Computed values

crystal  space group  system  functional  remark  result  experiment
Si2GeN4  P21/m  (010) surface, 4.4 Å film  PBE+D3(BJ)  -  valence band maximum below the vacuum level 5.89 eV  -
MoSe2 (molybdenum diselenide)  #11  two-dimensional crystal, 3 layers  DFT (LDA)  -  WF 5.39 eV  MoSe2 (phase not stated): work function = 4.3 eV (n-type, exfoliated monolayer on graphene/SiC, Kelvin probe microscopy)
LaYNb2O8  #5  neutral oxygen vacancy (site 2 of 4), 24-atom cell, from the pure elements  DFT (PBEsol)  -  formation energy 5.79 eV  -
α-gallium oxide  #167  -  DFT (PBE)  -  formation energy from the elements -1.79 eV per atom  Ga2O3 (β, monoclinic, C2/m): formation enthalpy = -1089.1 kJ/mol
ordered Mg0.5Zn0.5Se  #160  (11-20)-oriented surface, 10.2 Å film  hybrid DFT (HSE06)  -  valence band maximum below the vacuum level 6.52 eV  -
Ag2NiSn  #129  (100)-oriented surface, 6.2 Å film  DFT (PBEsol)  -  electronic DOS in a window of about ±0.2 eV centered on the Fermi energy 0.526 states/eV per atom  -
K2LiAs  #63  -  hybrid DFT (HSE06)  -  calculated energy band gap 1.23 eV  -
β-gallium nitride  -  -  DFT (PBEsol)  -  calculated minimum vertical band gap 1.728 eV  band gap = 3.23 eV (cubic, 300 K)
Sc2GeSiO7  #8  -  DFT (PBE)  -  average electron effective mass 2.39 m₀  -
MoSeTe  #164  two-dimensional crystal, 1 layer  DFT (LDA)  -  harmonic mean of the directional hole effective masses 0.855 m₀  -
GeSb2SeTe3  #160  -  DFT (LDA)  doubtful: it includes the strain energy of another functional's geometry  formation energy from the elements -0.13 eV per atom  -
ScInO3  #148  (0001)-oriented surface, 9.6 Å film  DFT (PBEsol)  -  calculated energy band gap 2.96 eV  -
BiSbTe2Se  #160  -  PBE+D3(BJ)  -  G_VRH 24.85 GPa; E_VRH 61.80 GPa; elastic stiffness c11 81.91 GPa; elastic stiffness c12 21.28 GPa; elastic stiffness c13 27.78 GPa; elastic stiffness c33 50.54 GPa  -
BaSnF4  -  sheet  DFT (PBEsol)  -  electron affinity (EA) 1.47 eV  -
In6Te3Se2S  -  two-dimensional crystal  DFT (PBEsol)  doubtful  electron affinity (EA) 4.18 eV  -
In3P2As  #119  -  DFT (PBE)  -  formation energy from the elements -0.25 eV per atom  -
MnNiP  #189  selenium incorporated on the phosphorus sublattice (next to 3 Mn and 6 Ni), 11.1% Se  DFT (PBEsol)  -  a-axis lattice constant 5.812 angstrom; unit cell dimension c 3.427 angstrom; ⟨d⟩ from the doped site to its 9 NNs 2.346 angstrom; volume change per atom 1.755 %  -
β-TaNO  #14  (001)-oriented surface, 5.1 Å film  HSE06@PBE  -  valence band maximum below the vacuum level 7.62 eV  -
ordered Cd0.5Hg0.5S  #160  gallium incorporated on the cadmium sublattice, 1 in 7  DFT (PBE)  doubtful: it includes the strain energy of another functional's geometry  ΔE_sub 0.24 eV  -
hexagonal close-packed aluminum  -  (10-10)-oriented surface, 9.8 Å film  DFT (r2SCAN)  -  surface energy 0.90 J/m^2  Al (Fm-3m): mean surface energy = 1.08 J/m² (solid at melting point)
ordered Si0.75Ge0.25C  #221  -  GFN1-xTB (tight binding)  -  electronic DOS in a window of about ±0.4 eV centered on the Fermi energy 0.093 states/eV per atom; G_VRH 179.0 GPa; E_VRH 420.2 GPa; mixing energy relative to GeC and SiC in the Fm-3m structure -28.01 meV atom⁻¹  -
Sn2Ge2Se2STe  #6  -  DFT (LDA)  -  volume per atom 23.9 A^3/atom  -
Ga5AlAs6  #6  neutral arsenic vacancy (site 4 of 6), 24-atom cell, from the pure elements  DFT (PBEsol)  doubtful  formation energy 2.93 eV  -
K  -  (111) film, about 12 Å thick, with Na for the outermost K  DFT (PBE)  -  calculated energy band gap 0.00 eV  -
TaVTi2O8  #71  -  DFT (PBE)  -  D_calc 5.762 g cm⁻³; average nearest-neighbor distance 1.982 angstrom; a-axis lattice constant 5.988 angstrom; unit cell dimension b 6.590 angstrom; unit cell dimension c 6.654 angstrom; mean Ta–neighbor distance (6 nearest neighbors) 2.000 angstrom  -
ordered Al0.25Ga0.75N  #8  (010)-oriented surface, 6.3 Å film  DFT (PBEsol)  -  average nearest-neighbor distance 1.857 angstrom; distance between the top and bottom atomic planes of the slab 4.855 angstrom; minimum distance between any two atoms 1.793 angstrom  -
L12 Fe3Pt  #221  (111)-oriented surface, 6.4 Å film  PET-OMat-S (machine-learned potential)  -  surface energy 1.96 J/m^2  -
L10 CoNi  P4/mmm  (110) surface, 10.3 Å film  PET-OMat-S (machine-learned potential)  -  surface energy 2.50 J/m^2  -
Hf2TiCN2  Imm2  -  DFT (PBE)  -  electronic DOS in a window of about ±0.4 eV centered on the Fermi energy 0.308 states/eV per atom  -
ordered Hf0.5Zr0.5O2  #113  neutral hafnium vacancy, 24-atom cell  DFT (PBE)  doubtful: the moment doesn't fit the electron count, so bands are partly filled on this k-mesh  total magnetic moment per cell 0.703 Bohr magnetons; largest on-site spin moment 0.305 Bohr magnetons  -
ordered Cs2Sb1.5P1.5  #8  -  DFT (LDA)  doubtful: it includes the strain energy of another functional's geometry  formation energy from the elements -0.37 eV per atom  -
SrWO4  C2/c  -  DFT (r2SCAN)  -  a-axis lattice constant 7.701 angstrom; unit cell dimension b 11.94 angstrom; unit cell dimension c 5.445 angstrom  -